Calculated properties

When gold replacing zinc in monoclinic Mg2ZnO3 [P2/m, no. 10] (1 in 8) is calculated with r2SCAN meta-GGA, the substitution energy is 5.34 eV.